{"formula": "cleavage of the In–O bond by aqueous OH⁻ in the InF₂(H₂O)-OIn(OH)₂(H₂O) cluster model of In₂O₃", "case": "microsolvated by 3 additional H2O, c(etchant) = 1 mol/L, bond hydrolysis", "xc": "PBE0-D3(BJ)/SMD//B3LYP-D4", "remark": "this method missed its lab check; includes the metal's uptake of water; the metal may hold too few waters; forms with a further bridge, which can be much lower, were left out", "ΔG‡ (In–O cleavage, 25 °C, vs. separated reactants) [kJ mol⁻¹]": -50.1}
{"formula": "oxidation of the Ge–Ge bond in the germanium cluster model GeH₂(GeH₃)–GeH₃ by HO₂⁻ in aqueous solution", "case": "+4 explicit H2O, 1 M etchant, 1-step oxidation", "xc": "ωB97M-V/C-PCM//B3LYP-D4", "remark": "this method missed its lab check; probably too high, as this functional overestimates saddles with a long O-O bond", "Gibbs free energy of activation from the separated reactants, 2 × Ge–O formed, Ge–Ge and O–O broken, H transferred, T = 25 °C [kJ mol⁻¹]": 113.7}
{"formula": "aqueous Ge-Sn oxidation by CH3CO3H (GeSn cluster model: GeH₂(OH)-SnH₃)", "case": "+3 explicit H2O, 1 M etchant, 1-step oxidation", "xc": "r2SCAN-D4/SMD//B3LYP-D4", "remark": "this method missed its lab check", "ΔG‡ relative to separated reactants for Ge-O bond formation, Sn-O bond formation, Ge-Sn bond breaking, O-O bond breaking and H transfer, 25 °C [kJ mol⁻¹]": 87.7}
{"formula": "cleavage of the W–O bond by aqueous OH⁻ in the WO₂(OH)-OWO₂OH cluster model of WO₃", "case": "microsolvated by 4 additional H2O, c(etchant) = 1 mol/L, bond hydrolysis", "xc": "ωB97M-V/SMD//B3LYP-D4", "remark": "this method missed its lab check; includes the metal's uptake of water; the metal may hold too few waters; forms with a further bridge, which can be much lower, were left out", "ΔG‡ (W–O cleavage, 25 °C, vs. separated reactants) [kJ mol⁻¹]": -87.0, "product-complex free energy at 25 °C, referenced to the free reactants [kJ mol⁻¹]": -99.8}
{"formula": "the aqueous cleavage of the Ge-Si bond of GeH(SiH3)(OH)-SiH3 (a cluster model of SiGe) by acid hydrolysis with H3O⁺", "case": "3 further explicit waters, etchant at 1 mol/L, direct path with no adduct", "xc": "PBE0-D3(BJ)/SMD//B3LYP-D4", "remark": "this method missed its lab check; a structure keeps a stray imaginary mode; probably too high, as the hydronium must stay beside the bond", "Gibbs free energy of the transition state (Ge–O formation, Ge–Si cleavage and H transfer) relative to the separated reactants at 25 °C [kJ mol⁻¹]": 179.6}
{"formula": "aqueous cleavage of the Zn-O bond of Zn(OH)(H2O)2-OIn(OH)2(H2O) (a cluster model of an oxide of In, Ga, Zn or Sn, such as IGZO or ITO) by acid hydrolysis with H3O⁺", "case": "microsolvated by 3 additional H2O, c(etchant) = 1 mol/L, bond hydrolysis", "xc": "ωB97M-V/SMD//B3LYP-D4", "remark": "this method missed its lab check; includes the metal's uptake of water; the metal may hold too few waters; forms with a further bridge, which can be much lower, were left out", "ΔG‡ (Zn–O cleavage, 25 °C, vs. separated reactants) [kJ mol⁻¹]": -29.9}
{"formula": "wet-chemical step in which aqueous OH⁻ breaks the Si-Br bond on post-halogen-etch silicon (modeled as the cluster Si(SiH₃)₃-Br)", "case": "reactants plus 4 explicit H2O, etchant conc. 1 M, direct non-adduct route", "xc": "ωB97M-V/SMD//B3LYP-D4", "remark": "this method missed its lab check; no saddle was found, so a constrained structure stands in for it", "Gibbs free energy of the transition state (Si–O formation, Si–Br cleavage and H transfer) relative to the separated reactants at 25 °C [kJ mol⁻¹]": 30.6}
{"formula": "reaction in which H₂SO₅ oxidises the Ge–Ge bond of the germanium model fragment GeH(GeH₃)₂-GeH₃ in an aqueous medium", "case": "one-step oxidation by 1 molar preassociated etchant with 3 added explicit waters", "xc": "ωB97M-V/C-PCM//B3LYP-D4", "remark": "this method missed its lab check; probably too high, as this functional overestimates saddles with a long O-O bond", "ΔGTS relative to separated reactants, 2 Ge-O bond formations, Ge-Ge scission and O-O scission, 25 °C [kJ mol⁻¹]": 162.7}